Crystal & Symmetry & System & Functional & Result \\
\hline
C$_{10}$H$_{16}$FeN$_{6}$O$_{2}$ & Cc & Fe-57 Moessbauer spectrometry & r²SCAN+rVV10 & Fe isomer shift δ (vs. α-Fe) -0.34 mm/s; Fe quadrupole splitting 0.96 mm/s; principal EFG component V$_{zz}$ at the Fe site 5.41 ×10²¹ V/m²; quadrupole asymmetry parameter for iron 0.65 \\
Al$_{3}$Si$_{2}$O$_{7}$(OH)$_{3}$ & P$\bar{1}$ & - & DFT-r2SCAN & C24 -26.7 GPa; C25 4.2 GPa; C26 -2.2 GPa; C34 15.8 GPa; C35 -15.2 GPa; C36 -6.8 GPa \\
Zr$_{2}$Pd$_{2}$Al & C2/c & - & DFT-r2SCAN & real relative permittivity (n² − k²) at 633 nm -5.4; imaginary permittivity ε″ at 633 nm 17 \\
Y2Fe2B2CN & P4mm & - & DFT-r2SCAN & 4d-projected electron count per Y site in the occupied bands 1.7; barycentre of the filled part of the Y 4d band referenced to the Fermi energy -3.32 eV; 3d-projected electron count per Fe site in the occupied bands 6.7; barycentre of the filled part of the Fe 3d band referenced to the Fermi energy -2.23 eV; 2p-projected electron count per B site in the occupied bands 2.4; barycentre of the filled part of the B 2p band referenced to the Fermi energy -4.12 eV \\
YFeTeO$_{6}$ & P$\bar{3}$1c & - & DFT-HSE06 & theoretical band gap E$_{g}$ 3.87 eV \\
NiV$_{2}$S$_{6}$ & C2/m & - & r²SCAN+rVV10 & wavelength of the reflectance dip 520 nm; dip reflectance 37 % \\
Ir$_{5}$Ga$_{4}$Al & P4/mmm & - & DFT-r2SCAN & unscreened Drude ħω_p 4.64 eV; minimum Drude plasma frequency over polarization directions 4.57 eV; solar absorptance of an opaque sample 46 %; fraction of daylight transmitted by a 10-nm-thick film 30 %; average imaginary part of the interband relative permittivity (800–2500 nm) 26 \\
NaLuRuH$_{6}$ & F$\bar{4}$3m & - & DFT-HSE06 & theoretical band gap E$_{g}$ 4.05 eV \\
Rb$_{3}$Sr$_{2}$NpS$_{6}$ & C2/m & - & r²SCAN+rVV10 & V/N 29.3 Å³ per atom \\
MoFe$_{4}$Rh & F$\bar{4}$3m & - & DFT-r2SCAN & total magnetic moment per atom 1.51 μB/atom \\
Sr$_{2}$GeS$_{4}$ & Pnma & - & r²SCAN+rVV10 & hole eff. mass (b direction) 1.2 m_0; m$_{h}$* (∥ c) 1.8 m_0; a-axis hole mass m$_{h}$,a 10 m_0 \\
C$_{34}$H$_{44}$ & P$\bar{1}$ & - & r²SCAN+rVV10 & C44 3.8 GPa; C55 3.1 GPa; C66 11.5 GPa; C14 1.7 GPa; C15 0.9 GPa; C16 5.8 GPa \\